DD-PBE0 run on hole-induced peroxide defect in amorphous Ga2O3 (self-trapped holes, net charge +2), localized within a few Å of a VBM O site, initial d(O–Ga) = 1.81, 1.90, 1.94 Å, EF = E_CBM, vs. the pristine film (remark: a learned potential made the glass; not checked against measurements, and a related check on crystals missed; one site in one model; includes a lasting rearrangement of the glass) finished: energy of formation for charge state +2 = 6.47 eV
r2SCAN+rVV10 run on non-crystalline silicon oxycarbide containing 9 atom % C but no H (simulation cell Si42C10O64), one He atom, lowest-energy interstitial site of one cell, centre 3.01 Å from the nearest pristine host atom, shortest contact with the host He···O 3.01 Å, static configuration (remark: the glass is a bond-switching model) finished: net Bader charge of the helium atom = -0.01 e, largest single-atom displacement of the glass network = 0.02 Å, host strain energy = 0.00 eV
a collision-limit estimate on ωB97M-V//PBE0-D3(BJ) with Lindemann falloff run on gas-phase reaction POF3 → PF3 + O (remark: not checked against measurements; the products need a change of spin) finished: log10 of the upper-bound rate coefficient in s⁻¹ (300 °C, 100 Pa N2 buffer gas) = -31.9
r2SCAN+rVV10 run on La,Ta-codoped polar orthorhombic HfO2 (Pca2₁) with 12.5% La and 12.5% Ta on the cation sites, unstressed, disorder represented by a single Hf24La4Ta4O64 quasirandom cell (remark: the polar phase is strongly distorted) finished: V/N_cation = 34.97 Å³, d_polar, anion average, referenced to fluorite sites = 0.179 Å
rev-vdW-DF2 run on clean Mo(110), ordered monolayer of the phosphonic acid C11H25O3P (R-PO(OH)2 → RPO3H* + ½ H2, R = undecyl), Γ = 3.58 molecules nm⁻², 1/cell finished: number of gauche defects in the tails = 0 per cell, ⟨N_bonds⟩ (molecule–surface) = 4 per molecule, average O(molecule)–Mo(surface) bond distance = 2.33 Å
HSE06 band edges on the r2SCAN+rVV10 line-up run on a shorted capacitor of wurtzite AlN (0001) between W(111) electrodes, 8 cation planes thick, bcc W strained to fit the film, abrupt single-domain model (remark: this method missed its lab check) finished: electron SBH at the interface on the tail side of the polarization vector = 2.87 eV, electron injection barrier at the electrode to which the polarization points = 2.63 eV, p-type Schottky barrier with polarisation pointing away from the interface = 2.79 eV, Φp (P pointing toward the interface) = 3.03 eV
transition-state theory on optB88-vdW//r2SCAN+rVV10 run on amorphous TiO2 surface bearing 4.1 OH groups per nm², reaction MoCl5 → MoCl4* + Cl* at a full inhibitor layer of (dimethylamino)trimethylsilane (bound by SiMe3(NMe2) + H* → SiC3H9* + C2H7N; 3.4 per nm²), cell footprint 1.46 nm², gas pressure set to 10 Pa (remark: not checked against measurements; from a constrained structure, not a true saddle; one patch of a glass that a learned potential made; the top may be a constrained point on the way into the layer; with estimated vibrations) finished: log10 of the rate constant from the adsorbed state in s⁻¹ at 400 °C = 6.8
DFT-PBEsol run on wurtzite Al0.75Sc0.25N with Gd on 16.7% of the cation sites, stress-free, one quasi-random Al28Sc12Gd8N48 cell, lowest unconstrained path found for polarization reversal in 48 formula units (remark: not checked against measurements) finished: polarization reversal barrier = 45.4 meV per formula unit